First-principles data

We ran LDA on MoSiC2 (space group R3m, rhombohedral) and found that its density of states within about 0.2 eV of the Fermi level is 0.399 states/eV per atom and its mean Fermi velocity is 3.196 10⁵ m/s. When ZrAl2Si (space group I-4m2, tetragonal) is calculated with r²SCAN, the resistivity at 300 K is 33.9 μΩ cm. When Au4AgIn (space group C2/m) (-0.8% uniaxial strain along [001]) is calculated with PBEsol, the volume is 17.5 Å³ per atom. When Al2CO (space group I-42d, tetragonal) is calculated with PBEsol, the static permittivity is 11.6.